Computed values

crystal	symmetry	method	calculated band gap [eV]
cubic SrMgFeH$_{6}$	F-43m	PBE0	4.46